First-principles data

compound; space group; method; phonon contribution to the electrical resistivity at 300 K, including spin-orbit effects [micro-ohm cm]; conduction-electron mean free path at 300 K with spin-orbit effects included [nm]
Ta2ReTc; Fm-3m; phonons alone in PBEsol, at 300 K, with spin-orbit coupling; 4.91; 39.7
Li2PtH2; Immm; phonons alone in PBEsol, at 300 K, with spin-orbit coupling; 7.50; 39.5